First-principles data

According to HSE06 on r2SCAN+rVV10 geometries, layered hexagonal GaN alloyed with Mg and Zr (12.5% and 12.5% of the cation sublattice, respectively), flat layers imposed (0 GPa, Ga₃₆Mg₆Zr₆N₄₈ quasirandom supercell, single configuration) (remark: not checked against measurements) has a highest filled level relative to the wurtzite phase's (aligned at the anions) of 0.44 eV and a lowest empty level relative to the wurtzite phase's (aligned at the anions) of 0.07 eV.
According to HSE06 on r2SCAN+rVV10 geometries, rock-salt Al₀.₇₅Sc₀.₂₅N co-doped with 2.08 at.% Ca and 2.08 at.% Zr (cation basis) (0 GPa, Al₃₄Sc₁₂ZrCaN₄₈ quasirandom supercell, single configuration) (remark: not checked against measurements) has a highest filled level relative to the wurtzite phase's (aligned at the anions) of 1.08 eV and a lowest empty level relative to the wurtzite phase's (aligned at the anions) of -1.03 eV.
At the HSE06 on r2SCAN+rVV10 geometries level, layered hexagonal (held flat) Ga0.75Sc0.25N with La on 2.08% of the cation sites (stress-free, one quasi-random Ga35Sc12LaN48 cell) (remark: not checked against measurements) shows a highest filled level relative to the wurtzite phase's (aligned at the anions) of 0.81 eV and a lowest empty level relative to the wurtzite phase's (aligned at the anions) of -0.12 eV.
At the HSE06 on r2SCAN+rVV10 geometries level, layered hexagonal (held flat) AlN with compensating vacancies on 4.17% of the cation sites and compensating vacancies on 4.17% of the N sites (variable-cell relaxation to zero stress, Al₄₆N₄₆ supercell) (remark: not checked against measurements) shows a highest filled level relative to the wurtzite phase's (aligned at the anions) of 0.09 eV and a lowest empty level relative to the wurtzite phase's (aligned at the anions) of 0.12 eV.
According to HSE06 on r2SCAN+rVV10 geometries, rock-salt GaN co-doped with 33.3 at.% Ca and 16.7 at.% Ta (cation basis) (0 GPa, Ga₂₄Ca₁₆Ta₈N₄₈ quasirandom supercell, single configuration) (remark: not checked against measurements) has a highest filled level relative to the wurtzite phase's (aligned at the anions) of -0.55 eV and a lowest empty level relative to the wurtzite phase's (aligned at the anions) of 0.01 eV.
At the HSE06 on r2SCAN+rVV10 geometries level, NaCl-type Al₀.₆₇Sc₀.₃₃N with Ga substituting 50% of the cations (0 GPa, Ga₂₄Sc₁₆Al₈N₄₈ quasirandom supercell, single configuration) (remark: not checked against measurements) shows a highest filled level relative to the wurtzite phase's (aligned at the anions) of 0.69 eV and a lowest empty level relative to the wurtzite phase's (aligned at the anions) of -0.33 eV.
At the HSE06 on r2SCAN+rVV10 geometries level, layered hexagonal (held flat) GaN with Mg on 12.5% of the cation sites and Ti on 12.5% of the cation sites (stress-free, one quasi-random Ga36Mg6Ti6N48 cell) (remark: not checked against measurements) shows a highest filled level relative to the wurtzite phase's (aligned at the anions) of 0.37 eV and a lowest empty level relative to the wurtzite phase's (aligned at the anions) of 0.27 eV.
According to HSE06 on r2SCAN+rVV10 geometries, layered hexagonal (held flat) AlN with Mg on 12.5% of the cation sites and Mo on 4.17% of the cation sites (stress-free, one quasi-random Al40Mg6Mo2N48 cell) (remark: not checked against measurements) has a highest filled level relative to the wurtzite phase's (aligned at the anions) of 0.49 eV and a lowest empty level relative to the wurtzite phase's (aligned at the anions) of -0.07 eV.
According to HSE06 on r2SCAN+rVV10 geometries, cubic zinc-blende AlN with 25% of the cations substituted by Mg and 25% by Ti (0 GPa, Al₂₄Mg₁₂Ti₁₂N₄₈ quasirandom supercell, single configuration) (remark: not checked against measurements) has a highest filled level relative to the wurtzite phase's (aligned at the anions) of -0.03 eV and a lowest empty level relative to the wurtzite phase's (aligned at the anions) of -0.36 eV.
According to HSE06 on r2SCAN+rVV10 geometries, layered hexagonal ZnO doped with 33.3 cat% Sr, held flat (0 GPa, Zn₃₂Sr₁₆O₄₈ quasirandom supercell, single configuration) (remark: not checked against measurements) has a highest filled level relative to the wurtzite phase's (aligned at the anions) of 0.11 eV and a lowest empty level relative to the wurtzite phase's (aligned at the anions) of 0.01 eV.
According to HSE06 on r2SCAN+rVV10 geometries, zinc blende AlN with Ca on 8.33% of the cation sites and Ta on 4.17% of the cation sites (stress-free, one quasi-random Al42Ca4Ta2N48 cell) (remark: not checked against measurements) has a highest filled level relative to the wurtzite phase's (aligned at the anions) of 0.45 eV and a lowest empty level relative to the wurtzite phase's (aligned at the anions) of -0.67 eV.
According to HSE06 on r2SCAN+rVV10 geometries, zinc blende GaN with Mg on 33.3% of the cation sites and Nb on 16.7% of the cation sites (stress-free, one quasi-random Ga24Mg16Nb8N48 cell) (remark: not checked against measurements) has a highest filled level relative to the wurtzite phase's (aligned at the anions) of 0.22 eV and a lowest empty level relative to the wurtzite phase's (aligned at the anions) of -0.50 eV.
At the HSE06 on r2SCAN+rVV10 geometries level, cubic zinc-blende AlN with 12.5% of the cations substituted by Mg and 12.5% by Sn (0 GPa, Al₃₆Mg₆Sn₆N₄₈ quasirandom supercell, single configuration) (remark: not checked against measurements) shows a highest filled level relative to the wurtzite phase's (aligned at the anions) of -0.30 eV and a lowest empty level relative to the wurtzite phase's (aligned at the anions) of 0.06 eV.
According to HSE06 on r2SCAN+rVV10 geometries, zinc blende GaN with Zn on 18.8% of the cation sites and compensating vacancies on 6.25% of the N sites (stress-free, one quasi-random Ga39Zn9N45 cell) (remark: not checked against measurements) has a highest filled level relative to the wurtzite phase's (aligned at the anions) of -0.11 eV and a lowest empty level relative to the wurtzite phase's (aligned at the anions) of 0.01 eV.
According to HSE06 on r2SCAN+rVV10 geometries, cubic zinc-blende GaN with 16.7% of the cations substituted by La (0 GPa, Ga₄₀La₈N₄₈ quasirandom supercell, single configuration) (remark: not checked against measurements) has a highest filled level relative to the wurtzite phase's (aligned at the anions) of -0.07 eV and a lowest empty level relative to the wurtzite phase's (aligned at the anions) of -0.05 eV.
According to HSE06 on r2SCAN+rVV10 geometries, the layered hexagonal polymorph of Al₀.₆₇Sc₀.₃₃N (kept unbuckled) containing 2.08% calcium in its cation sublattice and 2.08% oxygen in its anion sublattice (0 GPa, Al₃₁Sc₁₆CaN₄₇O quasirandom supercell, single configuration) (remark: not checked against measurements) has a highest filled level relative to the wurtzite phase's (aligned at the anions) of 1.24 eV and a lowest empty level relative to the wurtzite phase's (aligned at the anions) of -0.59 eV.
According to HSE06 on r2SCAN+rVV10 geometries, NaCl-type GaN with Sc substituting 12.5% of the cations (0 GPa, Ga₄₂Sc₆N₄₈ quasirandom supercell, single configuration) (remark: not checked against measurements) has a highest filled level relative to the wurtzite phase's (aligned at the anions) of 0.44 eV and a lowest empty level relative to the wurtzite phase's (aligned at the anions) of -0.64 eV.
According to HSE06 on r2SCAN+rVV10 geometries, vacancy-compensated Ti-doped zinc-blende Zn₀.₆₇Mg₀.₃₃O (Ti on 2.08% and vacancies on 2.08% of cation sites) (0 GPa, Zn₃₀Mg₁₆TiO₄₈ quasirandom supercell, single configuration) (remark: not checked against measurements) has a highest filled level relative to the wurtzite phase's (aligned at the anions) of 0.03 eV and a lowest empty level relative to the wurtzite phase's (aligned at the anions) of -0.15 eV.
According to HSE06 on r2SCAN+rVV10 geometries, rock-salt GaN with 12.5% Hf substitution and 4.17% compensating cation vacancies (both per cation site) (0 GPa, Ga₄₀Hf₆N₄₈ quasirandom supercell, single configuration) (remark: not checked against measurements) has a highest filled level relative to the wurtzite phase's (aligned at the anions) of -0.24 eV and a lowest empty level relative to the wurtzite phase's (aligned at the anions) of -0.20 eV.
At the HSE06 on r2SCAN+rVV10 geometries level, cubic zinc-blende ZnO with 50% of the cations substituted by Mg (0 GPa, Zn₂₄Mg₂₄O₄₈ quasirandom supercell, single configuration) (remark: not checked against measurements) shows a highest filled level relative to the wurtzite phase's (aligned at the anions) of -0.24 eV and a lowest empty level relative to the wurtzite phase's (aligned at the anions) of -0.03 eV.
At the HSE06 on r2SCAN+rVV10 geometries level, layered hexagonal AlN, held flat, with Hf substituted on 6.25% of cation sites and 2.08% of cation sites left vacant for charge compensation (0 GPa, Al₄₄Hf₃N₄₈ quasirandom supercell, single configuration) (remark: not checked against measurements) shows a highest filled level relative to the wurtzite phase's (aligned at the anions) of -0.03 eV and a lowest empty level relative to the wurtzite phase's (aligned at the anions) of 0.26 eV.
At the HSE06 on r2SCAN+rVV10 geometries level, zinc blende AlN with Zn on 4.17% of the cation sites and Hf on 4.17% of the cation sites (stress-free, one quasi-random Al44Zn2Hf2N48 cell) (remark: not checked against measurements) shows a highest filled level relative to the wurtzite phase's (aligned at the anions) of 0.64 eV and a lowest empty level relative to the wurtzite phase's (aligned at the anions) of -1.17 eV.
At the HSE06 on r2SCAN+rVV10 geometries level, NaCl-type Al₀.₇₅Sc₀.₂₅N with Y substituting 2.08% of the cations (0 GPa, Al₃₅Sc₁₂YN₄₈ quasirandom supercell, single configuration) (remark: not checked against measurements) shows a highest filled level relative to the wurtzite phase's (aligned at the anions) of 1.20 eV and a lowest empty level relative to the wurtzite phase's (aligned at the anions) of -0.87 eV.
At the HSE06 on r2SCAN+rVV10 geometries level, cubic zinc-blende Al₀.₇₅Sc₀.₂₅N with 12.5% of the cations substituted by In (0 GPa, Al₃₀Sc₁₂In₆N₄₈ quasirandom supercell, single configuration) (remark: not checked against measurements) shows a highest filled level relative to the wurtzite phase's (aligned at the anions) of -0.15 eV and a lowest empty level relative to the wurtzite phase's (aligned at the anions) of -0.33 eV.